Simulation summary

When an F atom (in CHF; bonded to C) of reacted CF2 (split into CHF (with H from the slab, on O) and F (on Hf)) on hydroxylated monoclinic HfO2(-111), with 2.3 terminal OH and 2.3 bridging OH per nm² (coverage 0.76 per nm²) is calculated with r2SCAN ΔSCF on r2SCAN+rVV10 geometries (remark: not checked against measurements; other products may be lower), the initial-state part of the F 1s shift (relative to F bonded to C in gaseous CF2) is -0.08 eV.
When an F atom (in a molecule with no bond to the surface; bonded to Cl; F-Cl 1.70 Å) of intact adsorbed ClF3 on Ru(0001), with a quarter layer of O in hcp hollows (2×2) (coverage 0.99 per nm²) is calculated with r2SCAN ΔSCF on r2SCAN+rVV10 geometries (remark: not checked against measurements; partly dissociated, with a bond stretched by over 18%; at best metastable, as a reacted form is lower), the initial-state part of the F 1s shift (relative to F bonded to Cl in gaseous ClF3, 1.61 Å from its heavy neighbour, after adding the adsorbate-free surface's work function) is -1.76 eV.
We ran r2SCAN ΔSCF on r2SCAN+rVV10 geometries on an F atom (in F5Mo; bonded to Mo, and to Ti of the surface; one of 4 alike) of the adsorbed product of the step MoF6 → MoF5* + F* on clean TiN(100) surface (adsorbed at an areal density of 0.86/nm²) (remark: not checked against measurements; the program warned about the relaxation's electronic state; may be in another magnetic state; the product may have lower forms) and found that its initial-state part of the F 1s shift (relative to F bonded to Mo in gaseous MoF6, after adding the adsorbate-free surface's work function) is -3.42 eV.
When an F atom (in F3S; bonded to S; F-S 1.61 Å) of reacted SF6 (split into F3S (on Si) and 3 × F (on Si)) on bare Si(100), with buckled dimers (p(2×2)) (coverage 0.85 per nm²) is calculated with r2SCAN ΔSCF on r2SCAN+rVV10 geometries (remark: not checked against measurements; other products may be lower), the initial-state part of the F 1s shift (relative to F bonded to S in gaseous SF6) is -0.53 eV.
We ran r2SCAN ΔSCF on r2SCAN+rVV10 geometries on an F atom (in F4S; bonded to S; F-S 1.55 Å; one of 2 alike) of reacted SF6 (split into F4S (on Co) and 2 × F (on Co)) on bare Co(0001) slab (adsorbed at an areal density of 1.19/nm²) (remark: not checked against measurements; other products may be lower) and found that its initial-state part of the F 1s shift (relative to F bonded to S in gaseous SF6, after adding the adsorbate-free surface's work function) is 0.98 eV.
When an F atom (in C4F6, which has no bond to the surface; bonded to C; F-C 1.34 Å; one of 4 alike) of reacted octafluorocyclobutane (split into C4F6 (with no bond to the surface) and 2 × F (on Si)) on clean NiSi(010) surface (indexed in Pnma with b as the shortest axis) (adsorbed at an areal density of 0.89/nm²) is calculated with r2SCAN ΔSCF on r2SCAN+rVV10 geometries (remark: not checked against measurements; the thin slab distorts; the surface is metastable, as it has a lower form; other products may be lower), the initial-state part of the F 1s shift (relative to F bonded to C in gaseous C4F8, after adding the adsorbate-free surface's work function) is -0.46 eV.
We ran r2SCAN ΔSCF on r2SCAN+rVV10 geometries on an F atom (bonded to Mo; F-Mo 1.87 Å) of intact adsorbed MoF6 on bare Rh(111) slab (adsorbed at an areal density of 1.01/nm²) (remark: not checked against measurements) and found that its initial-state part of the F 1s shift (relative to F bonded to Mo in gaseous MoF6, after adding the adsorbate-free surface's work function) is -2.43 eV.
We ran r2SCAN ΔSCF on r2SCAN+rVV10 geometries on an F atom (in F4Mo; bonded to Mo; one of 3 alike) of reacted MoF6 (split into F4Mo (on Al and O) and 2 × F (on Al)) on clean α-Al₂O₃(0001) surface (adsorbed at an areal density of 0.73/nm²) (remark: not checked against measurements; other products may be lower) and found that its initial-state part of the F 1s shift (relative to F bonded to Mo in gaseous MoF6) is -1.35 eV.
When an F atom (bonded to Mo; one of 2 alike) of intact adsorbed MoF6 on bare Mo(110) (coverage 0.89 per nm²) is calculated with r2SCAN ΔSCF on r2SCAN+rVV10 geometries (remark: not checked against measurements; at best metastable, as a reacted form is lower), the initial-state part of the F 1s shift (relative to F bonded to Mo in gaseous MoF6, after adding the adsorbate-free surface's work function) is -2.27 eV.
We ran r2SCAN ΔSCF on r2SCAN+rVV10 geometries on an F atom (in F6Mo; bonded to Mo; one of 3 alike) of reacted MoF6 (turned into F6MoO (with O from the slab, on In and Zn)) on a-InGaZnO₄ functionalized with OH at 6.9 groups/nm² (adsorbed at an areal density of 0.86/nm²) (remark: not checked against measurements; one small patch, and a learned potential made the glass; the surface is metastable, as it has a lower form; other products may be lower) and found that its initial-state part of the F 1s shift (relative to F bonded to Mo in gaseous MoF6) is -2.14 eV.
We ran r2SCAN ΔSCF on r2SCAN+rVV10 geometries on an F atom (bonded to N of the surface; accepting an H bond from O) of reacted F2 (split into HF (with H from the slab, with no bond to the surface) and F (on N)) on β-Si3N4(0001) with 6.0 OH and 6.0 NH per nm² (coverage 0.67 per nm²) (remark: not checked against measurements; the surface is metastable, as it has a lower form; other products may be lower) and found that its initial-state part of the F 1s shift (relative to F bonded to F in gaseous F2) is -1.33 eV.